DFT results

Formula, Case, Theory, Remark, Result
amorphous-phase SiO2, "one CO molecule, at the bottleneck of one simulation cell, within a ring of 9 Si and 9 O, centered 2.25 Å from the nearest atom of the unperturbed glass, shortest contact C···O 2.56 Å", rev-vdW-DF2 on r²SCAN+rVV10 geometries, not checked against measurements; a learned potential made the glass, "barrier to permeation (highest point of the easiest path through the glass, relative to the free gas) 0.92 eV; barrier to diffusion (highest point of the easiest path through the glass, relative to the lowest site) 1.25 eV"
"hydrogenated amorphous silicon carbonitride (a-SiCN:H, 39 at.% H, Si36N22C28H54 cell)", "one Xe atom, at the migration bottleneck of one glass model, centred 0.98 Å from the nearest atom before gas insertion, tightest contact 2.59 Å from guest Xe to host H", PBE0-D3(BJ) on r²SCAN+rVV10 geometries, not checked against measurements; the glass is a bond-switching model, "barrier to permeation (highest point of the easiest path through the glass, relative to the free gas) 1.25 eV; barrier to diffusion (highest point of the easiest path through the glass, relative to the lowest site) 1.40 eV"
"P-doped silica glass (PSG, atomic P/Si = 1/8, Si32P4O74 supercell)", one CO2 molecule, rev-vdW-DF2 on r²SCAN+rVV10 geometries, "not checked against measurements; the glass is a bond-switching model; in some cells what the saddle joins is unconfirmed, or the barrier is only a lower bound for its path", "barrier to permeation (highest point of the easiest path through the glass, relative to the free gas, median over 5 cells) 0.95 eV; barrier to diffusion (highest point of the easiest path through the glass, relative to the lowest site, median over 5 cells) 1.29 eV"
low-k organosilicate glass (SiCOH) with a 2:3 CH3:Si ratio (Si27C18O45H54 supercell), "one NO molecule, at the migration bottleneck of one glass model, centred 1.71 Å from the nearest atom before gas insertion, tightest contact 2.52 Å from guest O to host H", r²SCAN on r²SCAN+rVV10 geometries, "not checked against measurements; the glass is a bond-switching model; the search can miss sites where the gas takes an electron or reacts; what the saddle joins is unconfirmed; the top is approximate, as no saddle converged", "barrier to permeation (highest point of the easiest path through the glass, relative to the free gas) 0.24 eV; barrier to diffusion (highest point of the easiest path through the glass, relative to the lowest site) 0.34 eV"